Calculated properties

Crystal & Method & Remark & ΔE$_{rxn}$ (species adsorbed separately) [eV] \\
\hline
bond scission of adsorbed Al(C$_2$H$_5$)Br$_2$ that gives AlBr$_2$* and C$_2$H$_5$* on the Al-terminated (110) surface of Al$_3$Ti & optB88-vdW//rev-vdW-DF2 & this method puts whole depositions too far uphill & 0.27 \\